DFT results

Q: What does r²SCAN give for Mn at a Σ = 13 (320)[001] symmetric tilt GB in face-centred cubic Cu (Cu-site substitution, d = 2.7 Å from the GB plane, GB area per solute 0.69 nm²) (remark: this method missed its lab check)?
A: The ΔE_seg (bulk Cu substitutional reference, negative = exothermic segregation) is -0.06 eV.